Simulation summary

formula  space group  functional  shear modulus [GPa]  E [GPa]  experiment
SrCaPb  No. 62  r²SCAN  20  50  -
Mg30FeVO32  No. 123  r2SCAN+U  130  310  -
Zn5Al2S8  I-4m2  r2SCAN+rVV10  34  88  -
DyAgIn2  I4/mmm  r²SCAN  36  93  -
Ba2CrTaO6  No. 194  r2SCAN+U  94  235  -
Sc3Mg2Pd3  No. 193  r²SCAN  26  70  -
Cs2AgBiBr6  Fm-3m  r2SCAN+rVV10  11  29  Young's modulus 22.6 GPa
GaNbI8  No. 12  r2SCAN+U  3  7  -
LiSrVF6  P-31c  r²SCAN  25  66  -
molybdenum(III) sulfide (Mo2S3)  No. 11  r²SCAN  65  162  -
Y2Rh3In5  Cmc21  r²SCAN  27  75  -
Fe2CoB2  No. 65  r²SCAN  146  352  -
Ta2Ni3Ga  No. 194  r²SCAN  95  249  -
BaAg2SnS4  No. 23  r2SCAN+rVV10  18  46  -
NiTi2O5  Cmcm  r²SCAN  74  196  -
Y3Ge4  No. 63  r²SCAN  54  133  -